First-principles data

Compound  Space group  Theory  Remark  Highest Γ-point phonon frequency [cm^-1]
tetragonal SrMgAl₃  #119  GGA-PBEsol  without LO-TO splitting  355